B2 Hf2 N1 (R-3m, no. 166), species: N2 by r²SCAN → average energy required to remove all N2 7.67 eV per molecule, theoretical gravimetric N2 release capacity 3.6 %